DFT results

compound & symmetry & case & method & remark & result \\
\hline
α-cristobalite SiO2(101) with 4.9 F atoms per nm² & - & etch step (*O)SiF3 + CH3F(g) → *OCH3 + SiF4(g) (CH3F breaking the last Si-O back bond; once the site has reacted with 2 HF), simulation cell with a 1.63 nm² cross-section parallel to the surface & rev-vdW-DF2//r2SCAN+rVV10 & not checked against measurements & energy of adsorption before the reaction step (negative if bound) -0.37 eV; ΔE_rxn (separated reactants → separated products) -0.34 eV; energy of the adsorbed product state with respect to the separated reactants -0.46 eV; E_des(product) 0.12 eV \\
loss of one Cl atom from adsorbed AlCl2I to the Al/Sc-terminated Al3Sc(111) surface, leaving AlClI* and Cl* & - & - & r2SCAN+rVV10//rev-vdW-DF2 & this method puts whole depositions too far uphill & energy change of the surface reaction, each species adsorbed on its own 0.02 eV \\
Ru (0001), bare & - & reaction Hf(NMe2)4 → Hf(NMe2)3* + NMe2* (Hf(NMe2)4 = tetrakis(dimethylamido)hafnium) at a full inhibitor layer of pivalic acid (bound by tBuCOOH → C5H9O2* + ½ H2; 3.8 per nm²), less one molecule per cell,, in-plane cell area 1.57 nm², pressure of the gas 10 Pa & transition-state theory on r2SCAN+rVV10 & not checked against measurements; from a constrained structure, not a true saddle; the final products' energy is unknown; the inhibitors move aside, over an unknown barrier; with estimated vibrations & log10(r_net / s⁻¹) per site at 150 °C, competing reactions neglected -32.6; log10(r_net / s⁻¹) per site at 250 °C, competing reactions neglected -27.6; log10(r_net / s⁻¹) per site at 350 °C, competing reactions neglected -24.2 \\
the gas-phase dissociative electron attachment e⁻ + NiHBr → NiH + Br⁻ & - & - & r2SCAN-D4//ωB97X-D3(BJ) & not checked against measurements & thermochemical reaction threshold ΔE(0 K) -0.15 eV \\
2H-WS2 & No. 194 & lithium replacing tungsten, μ_i = μ_i(pure element) for every species & rev-vdW-DF2 with HSE06 band edges & not checked against measurements & formation energy with the Fermi level at midgap 3.46 eV; q minimizing the formation energy E_f(q) at E_F = E_g/2 above the VBM -1 e \\
strontium-doped HfO2 in the polar Pca2_1 phase, Sr on 6.25% of cation sites with compensating V_O on 3.12% of O sites & - & (111) film, +2% biaxial strain, Hf30Sr2O62 SQS cell, single domain, axis 1 = long axis, axis 3 ∥ P (fluorite reference) & r2SCAN+rVV10 & not checked against measurements; the polar phase is strongly distorted & piezoelectric constant e33 -1.05 C/m2; piezoelectric constant e31 -1.52 C/m2; piezoelectric constant e32 -1.89 C/m2; piezoelectric constant e15 -0.17 C/m2; piezoelectric constant e24 0.44 C/m2 \\
free-standing α-Ga2O3(11-20) slab (corundum, R-3c) with 5 cation layers & - & hkl relative to a 5.0 Å × 5.0 Å × 13.4 Å cell, unpassivated & r2SCAN+rVV10 & not checked against measurements & average Bader charge on the cations of cation plane 1, counting inwards from the surface (mean of the two sides) 1.91 e; average Bader charge on the cations of cation plane 2, counting inwards from the surface (mean of the two sides) 1.97 e; average Bader charge on the cations of cation plane 3, counting inwards from the surface (mean of the two sides) 1.97 e \\
gas-phase reaction GeMe3I → GeMe2I + Me & - & - & r2SCAN-D4//PBE0-D3(BJ) & - & ΔH_diss(298 K) of the bond 300.0 kJ/mol \\
bare amorphous Al2O3 & - & HfCl4 adsorbed on a full inhibitor layer of (dimethylamino)trimethylsilane (bound by SiMe3(NMe2) → SiC4H12N* + CH3*; 0.9 per nm²), 1.11 nm² cell, gas at 10 Pa & transition-state theory on optB88-vdW//r2SCAN+rVV10 & not checked against measurements; one patch of a glass that a learned potential made; with estimated vibrations & log10 of the fractional coverage of physisorbed or chemisorbed intact molecules in equilibrium with the gas at 250 °C, not counting reactions 0.0 \\
the gas-phase reaction InH2(NMe2) → InH + HNMe2 & - & - & transition-state theory on PBE0-D3(BJ) & not checked against measurements & log10(k∞/s⁻¹) at 200 °C -7.1; log10(k∞/s⁻¹) at 300 °C -3.4; log10(k∞/s⁻¹) at 400 °C -0.9 \\
an extra Mg atom in hydrogenated amorphous silicon, with 10% H & - & mean over cells' lowest sites & r2SCAN+rVV10 on r2SCAN geometries & not checked against measurements; a learned potential made the glass & charge-state transition level (+2/0) referenced to the VBM 0.22 eV \\
GaF3(01-12), fivefold site & - & reaction GaCl* + F* + HCl(g) → GaCl2* + HF(g) at a top Ga atom (originally bonded to 5 F), simulation cell with a 2.01 nm² cross-section parallel to the surface & RPBE//r2SCAN+rVV10 & not checked against measurements; a state may be metastable & reaction energy for uptake of the ligand 0.47 eV \\
silicon (100) surface, 2×1 dimer reconstruction, with one chlorine atom on each dimer atom & - & reaction AsH3 → AsH2* + H* (opening one of the surface's Si-Si bonds), cell footprint 1.18 nm² & ωB97M-V//r2SCAN+rVV10 & not checked against measurements & E(adsorbed products) − E(separated reactants) 0.17 eV \\
hexagonal La2O3 & No. 164 & interstitial hydrogen atom, spin magnetic moments of 0 and 1 μB in charge states +1 and 0, respectively & r²SCAN & one charge is never the lowest (negative U); such values missed their lab check & E(q = +1, R_eq of q = 0) − E(q = +1, R_eq of q = +1) 0.89 eV; Huang–Rhys factor in charge state +1, starting from the geometry of charge state 0 26; 1D effective phonon energy ħΩ, charge +1, +1/0 CCD 28 meV; 1D effective phonon energy ħΩ, charge 0, +1/0 CCD 24 meV \\
short-circuited WN(0001)/Hf0.5Zr0.5O2(001)/WN(0001) capacitor with a polar Pca2_1 film and N-terminated electrodes & - & 8-cation-layer film, cation-ordered, WN electrodes (NiAs structure) strained to the film's lattice, monodomain, sharp interfaces, polarization referenced to the cubic fluorite phase & r2SCAN+rVV10 & not checked against measurements & minimum principal strain of the electrode matched to the film (tensile positive) -7.2 %; maximum principal strain of the electrode matched to the film (tensile positive) 2.9 % \\
loss of one H atom from adsorbed CH3N to the surface, forming CH2N* and H*, on Si-terminated NbSi2(10-12) & - & - & RPBE//rev-vdW-DF2 & the surface itself rearranges & activation energy (E_a) relative to the adsorbed reactant state 1.07 eV \\
Pt(111) slab with a NH adsorbate layer & - & 1.29 nm² of surface per periodic cell & optB88-vdW//rev-vdW-DF2 & the surface itself rearranges; at best metastable in rev-vdW-DF2; lies above a mixture of thinner and denser layers in rev-vdW-DF2 & average formation energy per adsorbate at a coverage of 12.4 nm⁻², relative to gas-phase NH3 and H2 1.48 eV \\
initially clean Cu(111) surface with Cl at a coverage of 4.6 × 10¹⁴ cm⁻² & - & recoil ejection of Cl from the surface, individual trajectory of chlorine recoiling perpendicularly outward from the very top of the slab, initial kinetic energy 3.74 eV, 3 Cl–Cu bonds to the surface, 0 K, 0.66 nm² cell & r2SCAN molecular dynamics & - & upward displacement of the Cl atom at 13.36 fs 0.58 Å; upward displacement of the Cl atom at 25.07 fs 1.02 Å; upward displacement of the Cl atom at 42.01 fs 1.55 Å; upward displacement of the Cl atom at 63.47 fs 2.08 Å; upward displacement of the Cl atom at 85.17 fs 2.52 Å \\
a-InGaO (In:Ga = 1:5) & - & 15 non-hydroxyl O atoms (those within 4 Å of the defect) at interstitial H (charge +1; as a hydroxyl; nearest metals Ga at 2.4 Å, Ga at 2.5 Å, In at 2.7 Å, Ga at 2.8 Å and Ga at 3.0 Å) & r²SCAN & not checked against measurements; a learned potential made the glass; without the cell's charged background, about 0.2 eV higher per unit of positive charge & mean O 1s binding energy shift in the initial-state approximation, relative to the same atoms without the defect 0.12 eV \\
a-InGaO (In:Ga = 3:1) & - & Ga atom (neighbours O at 1.86, 1.92, 1.94, 1.98 and 2.04 Å; nearest metal In at 3.07 Å; 2.44 Å from the defect) at interstitial H (charge +1; as a hydroxyl; nearest metals Ga at 2.4 Å, In at 2.5 Å, Ga at 2.5 Å, In at 2.5 Å and In at 2.6 Å) & r²SCAN & such values missed their lab check; a learned potential made the glass; the structure isn't a minimum in HSE06 & gallium-71 quadrupolar coupling C_Q 20.1 MHz; EFG asymmetry parameter η 0.82 \\
zinc-blende SiC (3C, F-43m) with 3.12% N substitution on the C sublattice (1.5×10²¹ dopants/cm³) & - & neutral dopants in a periodic supercell, undoped r2SCAN lattice parameters, without SOC & TASK on r2SCAN geometries & not checked against measurements & rms electron–defect scattering matrix element of the dopant multiplied by supercell volume Ω, for q = 1.44 Å⁻¹ at 0.00 eV from the conduction band edge 40 eV Å³ \\
silicon-doped HfO2, monoclinic P21/c polymorph, 6.25% cation-site doping & - & epitaxial constraint: polar phase (111), biaxial strain 0%, orientation of lowest energy for this phase, 1 SQS, Hf30Si2O64 & HSE06 on r2SCAN+rVV10 geometries & not checked against measurements; the monoclinic phase is strongly distorted & energy relative to the polar o-phase (Pca2_1) film -25.1 meV per formula unit \\
wurtzite GaN & - & phosphorus replacing gallium, +2 charge state, excluding phonon scattering by free carriers, isotropic average & PBEsol (partly with r2SCAN force constants) + T-matrix and Boltzmann transport & the same calculation in r2SCAN missed its lab check on dopants that give free carriers; the defect's scattering is probably a little low & number density of defects degrading the 300 K lattice thermal conductivity by 10% 9.6e+18 per cm³; number density of defects degrading the 300 K lattice thermal conductivity by 50% 2.4e+20 per cm³ \\
bare Pnma-NiSi(010) (shortest cell edge along b) & - & surface Si atom (bonded to 4 Ni and Si, and to O of the adsorbate; 0.1 Å above the adsorbate-free surface's top heavy atom; one of 2 alike) beside intact adsorbed Mo(CO)6, areal coverage of 0.89 per square nanometer & RPBE ΔSCF on r2SCAN+rVV10 geometries & its lab check passed, but had no case like this; the thin slab distorts; the surface is metastable, as it has a lower form; at best metastable, as a reacted form is lower; a bond of the surface opens & Si 2p3/2 XPS peak position on a Fermi-referenced binding-energy scale calibrated with one measured line 99.89 eV; Si 2p3/2 CLS relative to the substrate component 0.21 eV \\